| Crystal | Symmetry | System | Functional | Remark | Result |
|---|---|---|---|---|---|
| BaSe2Zn | Pnma, orthorhombic | - | r²SCAN | - | ΔH_f -1.56 eV per atom |
| CaSe4Sn3 | Cmmm, orthorhombic | neutral tin vacancy (site 2 of 2), supercell of 32 atoms | r²SCAN | - | average outward relaxation of the first-neighbor shell around the defect 0.116 Å; largest atomic shift in the host crystal 0.166 Å |
| Cr4V5Zn(110) slab | P4/mmm, tetragonal | 4.1 Å thick film | GGA-PBEsol | - | workfunction 4.69 eV |
| GePd4SnZn2 | P4/mmm, tetragonal | cadmium replacing zinc (8-fold site), 1 out of 8 | LDA | doubtful: it includes the strain energy of another functional's geometry | substitution energy E_sub 0.55 eV |
| NbTi | - | (110)-oriented film, thickness ≈ 10 Å, Ta substituted for the outermost Nb | LDA | - | workfunction 4.63 eV |
| Ni2CuIn2 | P3m1 | (11-20) surface, 8.4 Å film | r2SCAN+rVV10 | - | E_surf 1.37 J m-2 |
| Cs2Pd2CoS4 | Fmmm | neutral O interstitial, 36-atom cell | r²SCAN | - | net μ_spin per cell 4 Bohr magnetons; largest local spin magnetic moment μ_spin 1.096 Bohr magnetons |
| Ba2MgO6S(110) slab | Fm-3m, cubic | 5.5 Å thick film | HSE06@PBE | - | calculated minimum direct band gap 3.147 eV |
| ordered GeS0.5Se0.5 | P3m1, trigonal | arsenic replacing selenium, 1 out of 9 | LDA | doubtful: it includes the strain energy of another functional's geometry | substitution energy E_sub 0.48 eV |
| Co4Ni5(001) slab | I4/mmm, tetragonal | 6.9 Å thick film | GGA-PBEsol | - | workfunction 4.90 eV |
| SSeW | Pnnm, orthorhombic | two-dimensional (2D) nanosheet, N = 3 layers | rev-vdW-DF2 | doubtful | m_e* 0.56 m_0 |
| BrCdF2Tl | P4mm, tetragonal | - | rev-vdW-DF2 | - | V/N 24.2 Å³/atom |